Computed values

r2SCAN+U predicts that MgZnMnO4 in Imma (at 600 K) has a lattice thermal conductivity (κ_l) along [100] of 10 W/m-K, a κ_ph ∥ b of 7.7 W/m-K and a c-axis lattice thermal conductivity of 8.5 W/m-K.
r2SCAN gives CsCr₅Se₈ in C2/m (300 K) a lattice contribution to the thermal conductivity of 3.5 W/m-K, a κ_L (isotopically pure) of 3.5 W/m-K, a κ_L at 100 nm grain size of 2.5 W/m-K, a lattice thermal diffusivity (D_lat) of 2.0 mm²/s, a volumetric heat capacity at constant volume of 1.74 MJ/(m³ K) and a heat-capacity-weighted anharmonic phonon linewidth as a percentage of frequency of 1.4.
r2SCAN gives ordered MgHf₀.₅Zr₀.₅N₂ in P2/m (600 K) a lattice contribution to the thermal conductivity of 5.7 W/m-K, a κ_L (isotopically pure) of 5.8 W/m-K, a κ_L at 100 nm grain size of 4.3 W/m-K, a lattice thermal diffusivity (D_lat) of 1.7 mm²/s, a volumetric heat capacity at constant volume of 3.39 MJ/(m³ K) and a heat-capacity-weighted anharmonic phonon linewidth as a percentage of frequency of 4.6.
r2SCAN gives Nd₂O₃ in Ia3̄ (600 K) a lattice contribution to the thermal conductivity of 4.8 W/m-K, a κ_L (isotopically pure) of 4.9 W/m-K, a κ_L at 100 nm grain size of 3.1 W/m-K, a lattice thermal diffusivity (D_lat) of 2.1 mm²/s, a volumetric heat capacity at constant volume of 2.29 MJ/(m³ K) and a heat-capacity-weighted anharmonic phonon linewidth as a percentage of frequency of 3.7.
r2SCAN gives BiAlTeO₆ in P312 (600 K) a lattice contribution to the thermal conductivity of 3.4 W/m-K, a κ_L (isotopically pure) of 3.4 W/m-K, a κ_L at 100 nm grain size of 2.8 W/m-K, a lattice thermal diffusivity (D_lat) of 1.1 mm²/s, a volumetric heat capacity at constant volume of 3.04 MJ/(m³ K) and a heat-capacity-weighted anharmonic phonon linewidth as a percentage of frequency of 2.7.
r2SCAN predicts that ZnV₂Te₂O₁₀ in P1̄ (300 K) has a lattice thermal conductivity (κ_l) along [100] of 2.4 W/m-K, a κ_ph ∥ b of 3.7 W/m-K and a c-axis lattice thermal conductivity of 2.6 W/m-K.
r2SCAN+rVV10 gives ordered Hg₀.₅Cd₀.₅Te in P4̄m2 (300 K) a lattice contribution to the thermal conductivity of 0.87 W/m-K, a κ_L (isotopically pure) of 0.87 W/m-K, a κ_L at 100 nm grain size of 0.70 W/m-K, a lattice thermal diffusivity (D_lat) of 0.74 mm²/s, a volumetric heat capacity at constant volume of 1.17 MJ/(m³ K) and a heat-capacity-weighted anharmonic phonon linewidth as a percentage of frequency of 5.6.
r2SCAN gives BaMg₃GeN₄ in Cm (600 K) a lattice thermal conductivity (κ_l) along [100] of 2.9 W/m-K, a κ_ph ∥ b of 4.8 W/m-K and a c-axis lattice thermal conductivity of 2.8 W/m-K.